DFT results

crystal	space group	functional	energy of formation [eV/atom]
Sr$_2$SbBr	I4$_1$/amd	SOGGA	-1.49